According to r2SCAN+rVV10, GaMe3 adsorbed on amorphous SiO2 with 4.1 Si-CH3 per nm² (coverage 0.69 per nm², intact) (remark: one small patch, and a learned potential made the glass; at best metastable, as a reacted form is lower in r2SCAN+rVV10) has an E_def,surf of 0.03 eV, an adsorbate deformation energy of 0.08 eV, an interaction energy (E_int) of the distorted fragments, adsorbate and surface of -0.71 eV and an E_ads,nl (nonlocal dispersion part of the adsorption energy) of -0.29 eV.

According to r2SCAN+rVV10, HF adsorbed on Si(100)-(2×1), with one Cl on each dimer atom (coverage 0.85 per nm², intact) has an E_def,surf of 0.06 eV, an adsorbate deformation energy of 0.02 eV, an interaction energy (E_int) of the distorted fragments, adsorbate and surface of -0.38 eV, an E_ads,nl (nonlocal dispersion part of the adsorption energy) of -0.12 eV, a change in zero-point vibrational energy on adsorption of 0.06 eV and a largest harmonic wavenumber of the adsorbed species of 3665 cm-1.

According to r2SCAN+rVV10, Hf(NMe2)4 adsorbed on θ-TaN(0001), with a full layer of NH in the places of the next N (coverage 1.12 per nm², intact) (remark: an idealized termination) has an E_def,surf of 0.02 eV, an adsorbate deformation energy of 0.13 eV, an interaction energy (E_int) of the distorted fragments, adsorbate and surface of -1.03 eV and an E_ads,nl (nonlocal dispersion part of the adsorption energy) of -0.84 eV.

At the r2SCAN+rVV10 level, HfCl4 on a-Si3N4 with 4.3 F and 4.3 NH per nm² (coverage 0.86 per nm², intact) (remark: one small patch, and a learned potential made the glass; the surface is metastable, as it has a lower form) shows an E_def,surf of 0.33 eV, an adsorbate deformation energy of 0.40 eV, an interaction energy (E_int) of the distorted fragments, adsorbate and surface of -1.71 eV, an E_ads,nl (nonlocal dispersion part of the adsorption energy) of -0.41 eV, a change in zero-point vibrational energy on adsorption of 0.02 eV and a largest harmonic wavenumber of the adsorbed species of 375 cm-1.

According to r2SCAN+rVV10, SiH4 on aminated monoclinic HfO2(001) bearing 3.8 nm⁻² bridging NH2 and 3.8 nm⁻² bridging OH (coverage 0.95 per nm², intact) (remark: the surface is metastable, as it has a lower form) has an E_def,surf of 0.01 eV, an adsorbate deformation energy of 0.00 eV, an interaction energy (E_int) of the distorted fragments, adsorbate and surface of -0.35 eV, an E_ads,nl (nonlocal dispersion part of the adsorption energy) of -0.19 eV, a change in zero-point vibrational energy on adsorption of 0.04 eV and a largest harmonic wavenumber of the adsorbed species of 2257 cm-1.

At the r2SCAN+rVV10 level, CF adsorbed on bare CoSi2(111), ending in a Si-Co-Si trilayer (coverage 0.91 per nm², intact) (remark: at best metastable, as a reacted form is lower in r2SCAN+rVV10; a bond of the surface opens) shows an E_def,surf of 0.87 eV, an adsorbate deformation energy of 0.24 eV, an interaction energy (E_int) of the distorted fragments, adsorbate and surface of -5.47 eV, an E_ads,nl (nonlocal dispersion part of the adsorption energy) of -0.19 eV, a change in zero-point vibrational energy on adsorption of 0.09 eV and a largest harmonic wavenumber of the adsorbed species of 938 cm-1.

According to r2SCAN+rVV10, ruthenocene (RuCp2) on the adsorbate-free W(110) surface (coverage 0.88 per nm², intact) (remark: partly dissociated, with a bond stretched by over 18%) has an E_def,surf of 0.42 eV, an adsorbate deformation energy of 7.30 eV, an interaction energy (E_int) of the distorted fragments, adsorbate and surface of -10.74 eV and an E_ads,nl (nonlocal dispersion part of the adsorption energy) of -1.18 eV.

At the r2SCAN+rVV10 level, HNEtMe adsorbed on bare α-Al2O3(0001) (coverage 0.73 per nm², intact) shows an E_def,surf of 0.36 eV, an adsorbate deformation energy of 0.07 eV, an interaction energy (E_int) of the distorted fragments, adsorbate and surface of -2.70 eV and an E_ads,nl (nonlocal dispersion part of the adsorption energy) of -0.33 eV.

According to r2SCAN+rVV10, NH2 on GaN(0001) with 75% of top Ga sites capped by OH and 25% by H2O (coverage 0.95 per nm², intact) (remark: the slab has an unscreened polarization field; the surface is metastable, as it has a lower form) has an E_def,surf of 0.21 eV, an adsorbate deformation energy of 0.01 eV, an interaction energy (E_int) of the distorted fragments, adsorbate and surface of -0.60 eV, an E_ads,nl (nonlocal dispersion part of the adsorption energy) of -0.10 eV, a change in zero-point vibrational energy on adsorption of 0.10 eV and a largest harmonic wavenumber of the adsorbed species of 3497 cm-1.

According to r2SCAN+rVV10, HOAc on an otherwise adsorbate-free Al(111) facet (coverage 0.91 per nm², intact) has an E_def,surf of 0.25 eV, an adsorbate deformation energy of 3.69 eV, an interaction energy (E_int) of the distorted fragments, adsorbate and surface of -4.87 eV and an E_ads,nl (nonlocal dispersion part of the adsorption energy) of -0.25 eV.

According to r2SCAN+rVV10, AlCl3 adsorbed on bare TiN(111), ending in Ti (coverage 1.08 per nm², intact) (remark: the slab's magnetism is unchecked; the slab's magnetism is probably much exaggerated; at best metastable, as a reacted form is lower in r2SCAN+rVV10) has an E_def,surf of 0.05 eV, an adsorbate deformation energy of 0.75 eV, an interaction energy (E_int) of the distorted fragments, adsorbate and surface of -3.86 eV, an E_ads,nl (nonlocal dispersion part of the adsorption energy) of -0.45 eV, a change in zero-point vibrational energy on adsorption of 0.01 eV and a largest harmonic wavenumber of the adsorbed species of 461 cm-1.

At the r2SCAN+rVV10 level, atomic Br adsorbed on Si0.5Ge0.5(100)-(2×1), with one H on each dimer atom (coverage 0.82 per nm²) (remark: one random arrangement of the alloy; a bond of the surface opens) shows an E_def,surf of 2.37 eV, an interaction energy (E_int) of the distorted fragments, adsorbate and surface of -4.07 eV, an E_ads,nl (nonlocal dispersion part of the adsorption energy) of -0.15 eV, a change in zero-point vibrational energy on adsorption of 0.02 eV and a largest harmonic wavenumber of the adsorbed species of 427 cm-1.

According to r2SCAN+rVV10, iPrOH adsorbed on a free monolayer of MoS2 (coverage 0.72 per nm², intact) has an E_def,surf of 0.00 eV, an adsorbate deformation energy of 0.00 eV, an interaction energy (E_int) of the distorted fragments, adsorbate and surface of -0.33 eV and an E_ads,nl (nonlocal dispersion part of the adsorption energy) of -0.23 eV.

At the r2SCAN+rVV10 level, Mo(NMe2)4 adsorbed on Co(0001), with a full layer of H in fcc hollows (coverage 1.19 per nm², intact) shows an E_def,surf of 0.01 eV, an adsorbate deformation energy of 0.03 eV, an interaction energy (E_int) of the distorted fragments, adsorbate and surface of -1.23 eV and an E_ads,nl (nonlocal dispersion part of the adsorption energy) of -0.67 eV.

According to r2SCAN+rVV10, iPrOH adsorbed on bare monoclinic ZrO2(-111) (coverage 0.75 per nm², intact) has an E_def,surf of 0.41 eV, an adsorbate deformation energy of 0.15 eV, an interaction energy (E_int) of the distorted fragments, adsorbate and surface of -2.12 eV and an E_ads,nl (nonlocal dispersion part of the adsorption energy) of -0.33 eV.

At the r2SCAN+rVV10 level, NH3 adsorbate on a fluorinated anatase TiO2(101) slab with 5.2 nm⁻² terminal F and 5.2 nm⁻² bridging F (coverage 0.86 per nm², intact) shows an E_def,surf of 0.95 eV, an adsorbate deformation energy of 0.00 eV, an interaction energy (E_int) of the distorted fragments, adsorbate and surface of -1.72 eV, an E_ads,nl (nonlocal dispersion part of the adsorption energy) of -0.16 eV, a change in zero-point vibrational energy on adsorption of 0.15 eV and a largest harmonic wavenumber of the adsorbed species of 3567 cm-1.

At the r2SCAN+rVV10 level, H2S/OH:4H-SiC(0001), with each top-layer Si bonded to a single OH (coverage 1.02 per nm², intact) (remark: an idealized termination) shows an E_def,surf of 0.05 eV, an adsorbate deformation energy of 0.00 eV, an interaction energy (E_int) of the distorted fragments, adsorbate and surface of -0.28 eV, an E_ads,nl (nonlocal dispersion part of the adsorption energy) of -0.12 eV, a change in zero-point vibrational energy on adsorption of 0.05 eV and a largest harmonic wavenumber of the adsorbed species of 2695 cm-1.